Computed values

According to r2SCAN, a Zn atom (bonded to 5 O; 2.49 Å from the defect) at interstitial H (charge +1; as a hydroxyl; nearest metals Ga at 2.4 Å, Zn at 2.5 Å, In at 2.9 Å, Zn at 2.9 Å and Zn at 3.0 Å) in amorphous InGaZnO4 of low density (5.24 g/cm³) (remark: such values missed their lab check; a learned potential made the glass; includes a lasting rearrangement of the glass) has a C_Q (e²qQ/h) of ⁶⁷Zn of 14.2 MHz and an EFG asymmetry parameter η of 0.76.